DFT results

## HfW2N in P4/nmm
r2SCAN results
volume: 13.9 Å³ per atom